1. Rh3Ni [Pm-3m]: TM net magnetic moment μ 0.5 μB/atom